Compound & Case & Functional & Remark & Initial-state O 1s core-level shift (CLS) from the mean O binding energy in the defect-free film [eV] & Initial-state oxygen 1s core-electron binding energy minus that of the same atom without the defect [eV] \\
\hline
amorphous InGaZnO4 of low density (4.75 g/cm³) & O atom (of a hydroxyl; neighbours Zn at 2.09 Å (which has 4 O), Zn at 2.11 Å (4 O), In at 2.26 Å (6 O); H at 0.975 Å; 0.98 Å from the defect) at interstitial H (charge +1; as a hydroxyl; nearest metals Zn at 2.4 Å, In at 2.5 Å, Zn at 2.6 Å, Ga at 3.3 Å and Ga at 3.7 Å) & DFT (r2SCAN) & not checked against measurements; a learned potential made the glass; without the cell's charged background, about 0.2 eV higher per unit of positive charge; with the core hole its sign may differ & 0.93 & 1.69 \\